Simulation summary

We ran harmonic transition-state theory on optB88-vdW//rev-vdW-DF2 on the reaction Rh(cod)(Cp)* → Rh(Cp)* + cod* on Rh(111) (cod: 1,5-cyclooctadiene) (remark: the same calculation in rev-vdW-DF2 missed its lab check on barriers; DFT didn't follow the whole path) and found that its log10 k_fwd (s⁻¹) at 200 °C is -1.8, its log10 k_fwd (s⁻¹) at 300 °C is 0.9, its log10 k_fwd (s⁻¹) at 400 °C is 2.9, its log10 of the reverse rate constant in s⁻¹ at 300 °C, per site at unit coverages is -10.5 and its reactive sticking coefficient at 300 °C (log10) is -3.8. When a C atom (in C16H36MgN4; bonded to H, N and 2 C; one of 4 alike) of reacted bis(N,N'-diisopropylacetamidinato)magnesium (turned into C16H36MgN4 (with H2 from the slab, on O)) on silanol-terminated SiO2 (α-cristobalite, (101) face) with 4.9 single ≡Si–OH sites per nm² (θ = 0.61 nm⁻²) is calculated with HSE06 ΔSCF on r2SCAN+rVV10 geometries (remark: not checked against measurements; other products may be lower), the core-level C 1s binding-energy shift (relative to C bonded to H, N and 2 C in gaseous Mg(iPr-amd)2) is 1.05 eV. We ran RPBE on the clean W-terminated WC(0001) surface with an adsorbed Rh_2 cluster (putative global minimum, unreacted with the surface) (remark: the same calculation in r2SCAN+rVV10 missed its lab check) and found that its Eb = [n E_adatom/slab − E_cluster/slab − (n − 1) E_slab]/n is 0.01 eV, its energy cost of splitting off one atom as an isolated adatom is 0.03 eV, its E/atom above the bulk metal is -0.36 eV and its per-atom atomization energy of the supported cluster, to free atoms and the bare surface is 5.35 eV. When Sr2Pt2In (C2/c) (crystal structure from r²SCAN, cell edges b, c, a in order of increasing length) is calculated with HSE06 + Boltzmann transport with a constant mean free path (remark: the same calculation in r2SCAN missed its lab check; a component's sign depends on the scattering that is assumed), the orientationally averaged weak-field ordinary Hall coefficient at 295 K is -0.353 ×10⁻¹⁰ m³/C. When RuCp2 adsorbed on fluorinated monoclinic ZrO2(-111), with 18.0 F per nm² (0.75 intact molecules per nm²) is calculated with HSE06-D3//r2SCAN+rVV10 (remark: not checked against measurements; the surface is metastable, as it has a lower form; a bond of the surface opens), the ΔE_ads (negative means binding) is -0.91 eV. We ran binary-encounter-Bethe (BEB) theory on Hartree-Fock orbitals with an ωB97M-V threshold on gaseous IrMe2 (name: dimethyliridium) (remark: not checked against measurements; Hartree-Fock's electronic state may differ from DFT's) and found that its total electron-impact ionization cross section at 8 eV is 0.00318 Å², its total electron-impact ionization cross section at 10 eV is 0.238 Å², its total electron-impact ionization cross section at 12 eV is 0.942 Å², its total electron-impact ionization cross section at 15 eV is 2.46 Å², its total electron-impact ionization cross section at 20 eV is 5.45 Å² and its total electron-impact ionization cross section at 30 eV is 9.31 Å². We ran rev-vdW-DF2 on the band of the C-H stretch of CH2 bonded to C and N (the highest in wavenumber of 3 such; one mode per cell) at the reacting site after the step N-H* + Hf(NEtMe)4 → N-Hf(NEtMe)3* + HNEtMe on AlN(10-10) with 1 ML NH2 atop surface Al and 1 ML H atop surface N (one per site) (slab model with a cell area of 0.9 nm²) (remark: the product may have lower forms) and found that its harmonic frequency is 2945 cm-1. When an N atom (in C6H18HfN3; bonded to 2 C and Hf) of the adsorbed product of the step O-H* + HfCp(NMe2)3 → O-Hf(NMe2)3* + CpH on hydroxylated monoclinic HfO2(-111) surface (2.3 terminal OH/nm², 2.3 bridging OH/nm²) (θ = 0.76 nm⁻²) is calculated with PBEsol ΔSCF on r2SCAN+rVV10 geometries (remark: its lab check passed, but had no case like this; the product may have lower forms), the N 1s BE (vs. E_vac of the adsorbate-free surface, one-point calibration to experiment) is 402.87 eV. When a Zn atom (neighbours O at 1.97, 1.97, 2.01 and 2.04 Å; nearest metal Zn at 3.02 Å; 2.65 Å from the defect) at an O vacancy (charge +2; the missing O was bonded to 1 In, 1 Ga and 1 Zn; nearest metals In at 2.2 Å, Ga at 2.5 Å, Zn at 2.7 Å, Zn at 3.0 Å and Ga at 3.8 Å) in amorphous In-Ga-Zn-O (In:Ga:Zn = 1:3:2) is calculated with r2SCAN (remark: not checked against measurements; a learned potential made the glass; includes a lasting rearrangement of the glass; without the cell's charged background, about 0.2 eV higher per unit of positive charge; with the core hole its sign may differ), the Zn 1s binding energy shift in the initial-state approximation, relative to the Zn mean in the pristine film is -0.46 eV and the Zn 1s BE shift (initial state only, same atom, defective minus pristine) is -0.35 eV. When the Si–N bond-breaking reaction between HCl and Si(OH)3-NHSiH3 (silicon nitride in the cluster approximation) under aqueous conditions (3 additional explicit water molecules, 1 M preassociated etchant, associative pathway) is calculated with LC-ωPBE-D3(BJ)/SMD//B3LYP-D4 (remark: this method missed its lab check; the change with temperature is unreliable; ωB97M-V's Si-N barriers are far below those from measured etch rates), the base-10 logarithm of the per-bond Eyring rate in s⁻¹ at 80 °C and a pre-associated etchant concentration of 1 mol L⁻¹ is 4.9. We ran PBE0-D3(BJ)//ωB97X-D3(BJ) on the electron-induced dipolar dissociation of gaseous SiF3(OCH2CF3) into F⁻ and rearranged SiF2(OCH2CF3)⁺ (remark: not checked against measurements) and found that its Eth (thermochemical, 0 K) is 10.16 eV. We ran HSE06-D3(BJ) on the band of the O-H stretch of hydrogen-bonded OH bonded to two Al (the 2nd highest in wavenumber of 3 such; one mode per cell) at the reacting site after the step O-H* + SiMe3Cl → O-SiMe3* + HCl on hydroxylated alpha-Al2O3 (0001) carrying 15.3 × 10¹⁴ bridging OH/cm² (slab model with a cell area of 1.4 nm²) (remark: the product may have lower forms) and found that its average length of the stretching bonds is 0.957 Å. We ran LAK + defect scattering theory on the P interstitial (P(i)) in RuAl (Pm-3m) (remark: not checked against measurements; a host atom left its site as it relaxed) and found that its Δρ0/c in the dilute limit is 4.26 μΩ cm per at.%. When a Pt substitutional (Pt(Si)) in diamond cubic Si (Fd-3m) (total magnetic moment 1 μB for q = +1 and 0 μB for q = 0) is calculated with r2SCAN + one-dimensional multiphonon theory with HSE06 coupling (remark: the spin is unsure; the carrier changes its orbital on the way; from an extrapolated curve; such values missed their lab check badly, and real capture can be far faster), the hole capture cross-section σp at room temperature via direct multiphonon emission, defect charge q = 0 before capture is 6.5e-15 cm². We ran r2SCAN+rVV10 on a single N adatom on Ag(111) and found that its shortest adatom–Ag bond length at the saddle point of the hop with the lowest activation energy is 2.04 Å, its adatom z coordinate at the saddle point of the easiest hop, with the clean surface's topmost atom at z = 0 is 1.08 Å, its net atomic charge from Bader analysis at the saddle of the easiest hop is -0.83 e and its size of the adatom's Hirshfeld spin moment at the activated state of the easiest hop is 0.55 μ_B. We ran PBE0-D3(BJ)//ωB97X-D3(BJ) on the reaction AlH3(AsH3)(g) + e⁻ → AlH3⁻(g) + AsH3(g) (remark: not checked against measurements) and found that its Eth (thermochemical, 0 K) is 0.04 eV. We ran LDA on r2SCAN+rVV10 geometries on a pair of B and Sc atoms, each substituting for Al, at the 180° domain wall on the (11-20) plane of wurtzite AlN (armchair wall between inversion domains, defect charge 0, coordinates (0.333, 0.667, 0) and (-0.667, -0.333, 0) referred to the nonpolar parent cell, one complex in 107 Å² of wall) (remark: not checked against measurements) and found that its E_bind (defect–wall, positive when attractive) is 0.231 eV and its absolute domain-to-domain energy difference of the defect is 0.000 eV. We ran harmonic transition-state theory on optB88-vdW//rev-vdW-DF2 on SiBrI2* → SiI2* + Br* on the Si-terminated NbSi2(10-12) surface (remark: the same calculation in rev-vdW-DF2 missed its lab check on barriers) and found that its log10 k_fwd (s⁻¹) at 200 °C is 9.2, its log10 k_fwd (s⁻¹) at 300 °C is 9.8 and its log10 k_fwd (s⁻¹) at 400 °C is 10.2. We ran r2SCAN on LaSn (Cmcm) (r2SCAN-optimized geometry with lattice parameters c < a < b) and found that its ballistic conductance per unit area across the (111) plane is 0.381 ×10¹⁵ S/m². When the gas-phase reaction GeH3(CF3) → GeH2(CF3) + H is calculated with a collision-limit estimate on ωB97M(2)//PBE0-D3(BJ) (remark: not checked against measurements), the log10 k∞ (s⁻¹), upper bound, 200 °C is -22.4, the log10 k∞ (s⁻¹), upper bound, 300 °C is -15.5 and the log10 k∞ (s⁻¹), upper bound, 400 °C is -10.6. We ran PBE0-D3(BJ)//ωB97X-D3(BJ) on SiH2I⁻ formation by electron attachment to gas-phase SiH3I with loss of a neutral hydrogen atom (remark: not checked against measurements) and found that its Eth (thermochemical, 0 K) is 1.53 eV. We ran ωB97X-D3(BJ) on the gas-phase oxidative insertion of Ir(Me-amd)(CO)2 into HCl to form IrH(Me-amd)Cl(CO)2 (Me-amd: N,N'-dimethylacetamidinate) (remark: the path may end in a higher isomer of the product) and found that its ΔSr(T = 298 K, P = 1 bar) is -168.1 J/(mol K) and its ΣZPE(products) − ΣZPE(reactants) is 12.3 kJ/mol. We ran ωB97M-V//ωB97X-D3(BJ) on the gas-phase dissociative electron attachment e⁻ + 4-FC6H4NH2 → C6H6N (SMILES Nc1cc[c]cc1) + F⁻ (parent molecule: 4-fluoroaniline) (remark: not checked against measurements) and found that its Eth (thermochemical, 0 K) is 2.17 eV. We ran HSE06 on C15 NaAu2 (r2SCAN-relaxed structure) and found that its average Fermi velocity is 11.5 ×10⁵ m/s. When a Ga atom (bonded to 4 O at 1.81 to 1.85 Å) in amorphous InGaZnO4 (a-InGaZnO4) (non-defective cell, melt-quench realization 6) is calculated with LAK on r2SCAN geometries (remark: such values missed their lab check; a learned potential made the glass), the quadrupole interaction constant C_Q of the ⁷¹Ga nucleus is 8.2 MHz. When the gas-phase reaction CH3CH(CH3)NCCHNC(CH3)CH3 → CH3C(CH3)NCH + CH3CH(CH3)NC is calculated with PBE0-D3(BJ) (remark: not checked against measurements), the ΔH_rxn at 298 K is 203.3 kJ/mol and the ΔS at 298 K and 1 bar is 182 J/(mol K). When the Li interstitial (Li(i)) in wurtzite GaN (charge state +1, free-carrier scattering neglected, defect concentration 1 × 10²⁰ cm⁻³, directionally averaged) is calculated with HSE06 (partly with r2SCAN force constants) + T-matrix and Boltzmann transport (remark: the same calculation in r2SCAN missed its lab check on dopants that give free carriers; the defect's scattering is probably a little low), the κL reduction at room temperature is 31 % and the additional thermal resistivity at room temperature is 1.9 m K/kW. We ran PBEsol on an isolated [110] nanowire with a diameter of 0.74 nm, made of Pt (Fm-3m) (8 atoms per period) (remark: not checked against measurements) and found that its energy ΔE above the bulk crystalline phase (T = 0 K) is 1.163 eV/atom and its (E − E_bulk)/A at 0 K (A the nominal surface area) is 2.30 J m-2. We ran HSE06 on r2SCAN geometries on an In atom (neighbours O at 2.05, 2.16, 2.16, 2.18 and 2.39 Å; nearest metal Zn at 3.05 Å; 2.12 Å from the defect) at an O vacancy (charge +1; the missing O was bonded to 2 In and 1 Ga; nearest metals In at 1.7 Å, In at 2.1 Å, Ga at 2.1 Å, Ga at 3.2 Å and Zn at 3.4 Å) in amorphous In-Ga-Zn oxide (In:Ga:Zn = 2:1:2) (remark: a learned potential made the glass; it may ionize in a larger cell; this form is never the stable one in HSE06) and found that its s-orbital spin population in the atom's PAW sphere is 0.030 electrons, its on-site p spin magnetisation within the PAW radius is 0.029 electrons and its spin-up minus spin-down d occupation in the atom's PAW sphere is 0.012 electrons. When the Na interstitial (Na(i)) in cubic AlAs is calculated with HSE06 + a hydrogenic model with r2SCAN's band mass (remark: a lower state may be missing; this method missed its lab check), the donor level (+1/0) above Ev is 2.05 eV and the donor ionization energy (+1/0) is 0.04 eV. When the gas-phase dissociative ionization e⁻ + SnH(OMe) → SnH⁺ + OCH3 + 2 e⁻ is calculated with CCSD(T)//ωB97X-D3(BJ) (remark: not checked against measurements), the Eth (thermochemical, 0 K) is 10.64 eV. When the gas-phase reaction InMe → In + Me is calculated with a collision-limit estimate on PBE0-D3(BJ) (remark: not checked against measurements; spin-orbit coupling is treated only roughly), the log10 k∞ (s⁻¹), upper bound, 200 °C is -7.6, the log10 k∞ (s⁻¹), upper bound, 300 °C is -3.5 and the log10 k∞ (s⁻¹), upper bound, 400 °C is -0.7.